DFT results

Calculations on an O vacancy near the interface of SiO2 on Si0.75Ge0.25(001) strained to Si (0.9 Å into the Si0.75Ge0.25 from interface 1, total charge 0, reaction: Si-Si + H2O → Si-OH + H-Si) with HSE06 + transition-state theory with a kT/h prefactor (remark: one path at one site in one model; not checked against measurements) yield a decadic logarithm of the forward rate constant in 1/s, corrected for zero-point energy, at 125 °C of 2.5, a decadic logarithm of the forward rate constant in 1/s, corrected for zero-point energy, at 400 °C of 7.0, a log10(k<sub>reverse</sub> [s⁻¹]) at 125 °C, incl. ZPE of -6.9 and a log10(k<sub>reverse</sub> [s⁻¹]) at 400 °C, incl. ZPE of 1.5.
Calculations on interstitial H near the interface of Si<sub>3</sub>N<sub>4</sub> on the polar faces of Al<sub>0.25</sub>Ga<sub>0.75</sub>N (1.7 Å into the amorphous Si3N4 from interface 1, the metal face, (0001), of Al0.25Ga0.75N against Si3N4, bonded to 1 N at charge +1, bonded to 1 Ga at charge -1) with HSE06 (remark: one site in one model; the defect moves or rebonds away from this site; this method missed its lab check) yield an E(+1/-1) − E<sub>V</sub>, with E<sub>V</sub> of Al<sub>0.25</sub>Ga<sub>0.75</sub>N of 3.13 eV, a (+1/-1) charge transition level below the CBM of Al<sub>0.25</sub>Ga<sub>0.75</sub>N of 0.59 eV, an E(+1/-1) − E<sub>V</sub>, with E<sub>V</sub> of amorphous Si<sub>3</sub>N<sub>4</sub> of 2.47 eV and a (+1/-1) charge transition level below the CBM of amorphous Si<sub>3</sub>N<sub>4</sub> of 1.98 eV.
With r2SCAN+rVV10, we obtain for a top La atom (originally bonded to 9 F) carrying 2 Cl (the surface has 2 F fewer) on LaF<sub>3</sub> (0001) (simulation cell with a 1.33 nm² cross-section parallel to the surface) an atomic charge of La from Bader analysis of 2.35 e, a total Bader charge on the ligands of -1.48 e, a La atom outward displacement of 0.02 angstrom, a shortest bond length between the La atom and the surface of 2.41 angstrom and a remaining back-bond count of the La atom to the surface of 7.
Calculations on the Σ31 (7-32)[11-2] symmetric tilt grain boundary in fcc Cu with RPBE (remark: the same calculation in r2SCAN missed its lab check; a lower structure may exist; may depend on the cell's size) yield a γ<sub>GB</sub> of 0.646 J/m².
Calculations on the aqueous cleavage of the Zn-O bond of Zn(OH)(H2O)2-OZn(OH)(H2O)2 (a cluster model of an oxide of In, Ga, Zn or Sn, such as IGZO or ITO) by HCl (3 further explicit waters, etchant at 1 mol/L, its parts already together, an alternative to the lowest path found, a path on which the metal first binds the new group) with ωB97M-V/SMD//B3LYP-D4 (remark: this method missed its lab check; rough, as a constrained structure stands in for a saddle; the metal has fewer neighbors than in many solids, so may react far more easily than its film; the metal may hold too few waters; ωB97M-V's barriers on metals are below measured ones; forms with a further bridge, which can be much lower, were left out) yield a Gibbs free energy barrier at 25 °C (largest rise from the reactants or any preceding minimum) of 56.0 kJ mol⁻¹.
Calculations on N<sub>O</sub>–V<sub>O</sub> in alpha-quartz SiO<sub>2</sub> (minimum-energy configuration at every charge state) with HSE06 (remark: energies and stresses disagree on it; not checked against measurements) yield a V<sub>rel</sub> (q = -1, E<sub>F</sub> = VBM) of -3.0 Å^3 and a trace of the relaxation volume tensor for q = -1, E<sub>F</sub> at the CBM of -19.9 Å^3.
With LAK, we obtain for YAuSn in P6<sub>3</sub>mc (r2SCAN lattice parameters and atomic positions) a v<sub>F</sub> (Fermi-surface average) of 5.64 ×10⁵ m/s.
Calculations on the gas-phase ion-pair formation e⁻ + SeMe(NCO) → Se(NCO)⁻ + CH3⁺ + e⁻ with B2GP-PLYP-D3(BJ)//ωB97X-D3(BJ) (remark: not checked against measurements) yield a minimum energy thermochemically required for the reaction at 0 K of 9.75 eV.
With r2SCAN, we obtain for a Zn<sub>In</sub> center in InGaZnO<sub>4</sub> in P2/m (Ga and Zn ordered in rows, charge -1, on the In site with 6 O at 2.15 to 2.21 Å, atom: O with 1 Ga at 1.91 Å, 2 In at 2.18 to 2.20 Å and 1 Zn at 2.22 Å, 2.2 Å from the defect) a ground-state Bader charge of O of -1.30 e and a Δq<sub>Bader</sub>(O) relative to the pristine bulk of 0.00 e.
With ωB97X-D3(BJ), we obtain for the reactant complex of the gas-phase reaction Hf(N(CH3)2)3Cp + HOSiH2OSiH2OH → Hf(OSiH2OSiH2OH)(N(CH3)2)2Cp + HN(CH3)2 (singlet; second reactant: a molecular model of a pair of neighbouring silanols; surface modeled: silica) a S − S(separated reactants) at 298 K and 1 bar of -223.5 J/(mol K) and a Hirshfeld partial charge summed over the first reactant's atoms of 0.20 e.
With ωB97M-V//ωB97X-D3(BJ), we obtain for the gas-phase dissociative electron attachment e⁻ + CH3CHF2 → CH3CHF + F⁻ (parent molecule: 1,1-difluoroethane) (remark: not checked against measurements) a minimum energy thermochemically required for the reaction at 0 K of 1.85 eV.
With rev-vdW-DF2 with spin-orbit coupling, we obtain for a 3-layer stack of GaSe in AbbA CaaC AbbA stacking (sites lettered from the bottom, anions in capitals) (remark: not checked against measurements) a proportion of the conduction-band-edge state localised in layer 2 from the bottom of 38 % and a proportion of the conduction-band-edge state localised in layer 3 from the bottom of 31 %.
Calculations on Co migration by the interstitial mechanism in TiB2 in P6/mmm with PBEsol on r2SCAN geometries (remark: not checked against measurements) yield a migration energy in the (001) plane of 0.21 eV and a 3D migration barrier of 1.73 eV.
Calculations on a surface Hf atom (bonded to 6 O, and to Cl of the adsorbate; 1.6 Å below the adsorbate-free surface's top heavy atom) beside the adsorbed product of the step O-H* + HfCp2Cl2 → O-Hf(C5H5)2Cl* + HCl on hydroxylated (-111) face of monoclinic-phase HfO<sub>2</sub> bearing 2.3 terminal and 2.3 bridging OH groups per square nanometer (areal coverage of 0.76 per square nanometer) with r2SCAN ΔSCF on r2SCAN+rVV10 geometries (remark: its lab check passed, but had no case like this; the product may have lower forms; less sure for a transition metal in a compound) yield a Hf 4f7/2 core-level shift with respect to the substrate line of 0.25 eV, an initial-state contribution to the Hf 4f7/2 core-level shift relative to the substrate peak of 0.22 eV and a final-state contribution to the Hf 4f7/2 core-level shift relative to the substrate peak of 0.03 eV.
With RPBE, we obtain for Si at the Σ11 (113)[1-10] symmetric tilt grain boundary in fcc Ir (one solute atom per 0.86 nm²) (remark: the same calculation in r2SCAN missed its lab check) a min E<sub>seg</sub> vs. substitutional solute in bulk Ir (E<sub>seg</sub> < 0: segregation favored) of -0.52 eV.
Calculations on the gas-phase reaction SiF(OH)3 → Si(OH)3 + F with PBE0-D3(BJ) yield a reaction enthalpy for bond cleavage at 298 K of 657.1 kJ mol⁻¹ and a reaction entropy ΔS<sub>r</sub> (298 K, 1 bar) of 141 J/(mol K).
Calculations on interstitial H next to interstitial H in diamond cubic Si in Fd-3m (charge 0, nearly D2d symmetry, local vibrational mode: the 2nd highest of 4, mainly a rattling of the whole H2 molecule) with HSE06 at r2SCAN's lattice yield a harmonic frequency calculated in the 64-atom host supercell with one k-point of 758 cm-1.
Calculations on F trapped at a vacancy in W in Pm-3n (the lowest of the inequivalent W sites, F next to 3 W, including the vacancy's formation, F taken from F2 gas) with RPBE on rescaled r2SCAN geometries (remark: not checked against measurements) yield a solution energy without ZPE correction of 2.70 eV and a solution energy E<sub>sol</sub> with r²SCAN ZPE of 2.74 eV.
Calculations on C<sub>O</sub>–V<sub>O</sub> in HfZrO<sub>4</sub> in Pc (polar orthorhombic phase, Hf and Zr in alternate (001) planes, charge +1, spin 1/2, on the O site with 2 Hf and 2 Zr at a mean 2.19 Å and the O site with 2 Hf and 2 Zr at a mean 2.19 Å, about C1 symmetry, nucleus: Hf with 5 O at 2.04 to 2.20 Å and 1 C at 2.19 Å, 2.19 Å from the atom with the most spin) with DD-PBE0 on HSE06 geometries (remark: this charge is never the stable one) yield a local spin population from Voronoi analysis of 0.007 electrons.
Calculations on the polar dissociation of an isolated SbCl<sub>2</sub> molecule to SbCl⁺ and Cl⁻ by electron impact with ωB97M-V//ωB97X-D3(BJ) (remark: not checked against measurements) yield a minimum energy thermochemically required for the reaction at 0 K of 7.99 eV.
With r2SCAN+rVV10, we obtain for the band of the O-H stretch of OH bonded to three Mg (12 modes per cell) on hydroxylated MgO(111), with 13.1 bridging OH per nm² (cell covering 0.9 square nanometres) (remark: not checked against measurements) a surface-normal component of the infrared intensity per cell of 27 km/mol.
Calculations on the RhAl(110) slab with one Ga atom substituted at the Al site 2.2 Å below its Al/Rh-terminated surface with RPBE on rescaled rev-vdW-DF2 geometries (remark: the same calculation in rev-vdW-DF2 missed its lab check on pure metals) yield a substitution energy of Ga for Al (Ga referenced to gas-phase GaH<sub>3</sub> minus 3/2 H<sub>2</sub>, Al to solid Al) of -0.33 eV and a segregation energy relative to the equivalent site 4.3 Å below the surface (negative if this site is favored) of -0.02 eV.
With r2SCAN+rVV10, we obtain for a surface Si atom (bonded to 3 C, and to O of the adsorbate; level with the adsorbate-free surface's top heavy atom) beside reacted atomic O (turned into OH (with H from the slab, on Si)) on 4H-SiC(0001) surface with each topmost Si atom capped by one H atom (areal coverage of 1.02 per square nanometer) (remark: other products may be lower) a minimum Si–C bond length of 1.87 angstrom, a maximum bond distance r<sub>max</sub>(Si–C) of 1.88 angstrom and a bond length between surface Si and adsorbate O of 1.64 angstrom.
With r2SCAN+rVV10, we obtain for adsorbed H<sub>2</sub>Se on clean CoSi<sub>2</sub>(111) with a Si–Co–Si triple layer as the outermost layer (molecular adsorption, coverage 0.91 nm⁻²) (remark: at best metastable, as a reacted form is lower in r2SCAN+rVV10) a shortest Se_ads–Co_surf bond distance of 2.38 angstrom and a largest Δr(Se–H) upon adsorption of 0.028 angstrom.
Calculations on the gas-phase reaction Ni(dmap)2 + NH3 → Ni(NH2)(dmap) + Hdmap (dmap: 1-dimethylamino-2-propoxo) with CCSD(T)//PBE0-D3(BJ) (remark: not checked against measurements; a ground state's spin is unsure) yield a ΔH(298 K) of reaction of 149.3 kJ mol⁻¹.
With r2SCAN, we obtain for Ti<sub>3</sub>Pt<sub>5</sub> in Ibam (after r2SCAN structural relaxation, unit cell with a < c < b) a Sharvin conductance per unit area through the (001) plane of 0.358 ×10¹⁵ S/m², a Sharvin conductance per unit area through the (100) plane of 0.416 ×10¹⁵ S/m², a Sharvin conductance per unit area through the (010) plane of 0.296 ×10¹⁵ S/m², a Sharvin conductance per unit area through the (110) plane of 0.399 ×10¹⁵ S/m², a Sharvin conductance per unit area through the (101) plane of 0.400 ×10¹⁵ S/m² and a Sharvin conductance per unit area through the (011) plane of 0.350 ×10¹⁵ S/m².
With ωB97X-D3(BJ), we obtain for gaseous MoH(CH3)Cp(CO)(NO) a permanent dipole moment of 3.48 D.
With r2SCAN-D4/SMD//B3LYP-D4 with no outer waters, we obtain for the aqueous conversion of [As(C2O4)(OH)] (trigonal pyramidal, singlet, ligand bound by 2 carboxyl O) to [As(C2HO4)(OH)2] (trigonal pyramidal, singlet, ligand bound by 1 carboxyl O, protonated at carboxyl O) (balanced by liquid water; ligand, in any protonation state: oxalate) (remark: not checked against measurements) a ΔG° at 25 °C of 7.3 kJ mol⁻¹.
Calculations on a F<sub>O</sub> center in monoclinic ZrO<sub>2</sub> in P2<sub>1</sub>/c (charge 0, spin 1/2, on the O site with 3 Zr at a mean 2.09 Å, about C1 symmetry, nucleus: Zr with 7 O at 2.08 to 2.27 Å, 3.25 Å from the atom with the most spin) with HSE06 yield a local spin population from Voronoi analysis of 0.156 electrons, a PAW-sphere s spin population of the atom of 0.011 electrons, a p-orbital spin population in the atom's PAW sphere of 0.001 electrons, a N<sub>d</sub>↑ − N<sub>d</sub>↓ in the atom's PAW sphere of 0.109 electrons and a f-orbital spin population in the atom's PAW sphere of 0.001 electrons.
With HSE06, we obtain for Pd5TlP in P4/mmm (r2SCAN structure) a v<sub>F</sub> (Fermi-surface average) of 8.33 ×10⁵ m/s.
With r2SCAN+rVV10, we obtain for a surface Ru atom (bonded to O and 9 Ru, and to B of the adsorbate; 1.1 Å below the adsorbate-free surface's top heavy atom) beside intact adsorbed BCl3 on Ru(0001) surface with a 1/4 ML p(2×2) oxygen adlayer in hcp hollow sites (areal coverage of 0.99 per square nanometer) (remark: at best metastable, as a reacted form is lower) a bond distance R(Ru–O) of 2.05 angstrom, a Ru-Ru bond length (min) of 2.60 angstrom, a maximum bond distance r<sub>max</sub>(Ru–Ru) of 2.85 angstrom and a bond length between surface Ru and adsorbate B of 2.17 angstrom.
Calculations on one Cu atom replacing one Al atom 5.8 Å under the Al-terminated (100) face of RuAl with rev-vdW-DF2 yield a signed vertical distance of Cu above the clean slab's top atoms of -5.80 angstrom, a Cu off-centering distance of 0.00 angstrom, a shortest Cu–Ru distance of 2.57 angstrom, a shortest Cu–Al distance of 2.96 angstrom, a q<sub>Bader</sub>(Cu) of 0.05 e and a maximum displacement of the host atoms of 0.03 angstrom.